Calculations on Ni4AlGe3 [#8] with r²SCAN yield a formation energy of -0.3 eV/atom. Calculations on Y2Co5Ga4 [#69] with r²SCAN yield a site moments (Y) of -0.15 μB and a site moments (Ga) of -0.04 μB.